Calculated properties

AlN (wurtzite), Ca content 16.7% and Zr content 16.7% of cation sites, (0001) film, in-plane biaxial strain +3%, a single quasi-random Al₃₂Ca₈Zr₈N₄₈ configuration by PBEsol (remark: not checked against measurements) => static relative permittivity ε_r normal to c at constant strain 11.41, clamped static relative permittivity along the c axis 15.59
Ca-substituted wurtzite ZnO (41.7% cation-site substitution), 0 GPa, Zn₂₈Ca₂₀O₄₈ quasirandom supercell, single configuration by PBEsol (remark: not checked against measurements) => static relative permittivity ε_r normal to c at constant strain 9.03, clamped static relative permittivity along the c axis 11.82
AlN (wurtzite), Ga content 16.7% and Lu content 16.7% of cation sites, 0 GPa, Al₃₂Ga₈Lu₈N₄₈ quasirandom supercell, single configuration by LDA => static relative permittivity ε_r normal to c at constant strain 9.23, clamped static relative permittivity along the c axis 11.12
wurtzite GaN carrying Zn on the cation sublattice at 8.33% site occupancy and O on the anion sublattice at 8.33% site occupancy, 0 GPa, Ga₄₄Zn₄N₄₄O₄ quasirandom supercell, single configuration by PBEsol (remark: not checked against measurements) => static relative permittivity ε_r normal to c at constant strain 10.27, clamped static relative permittivity along the c axis 11.38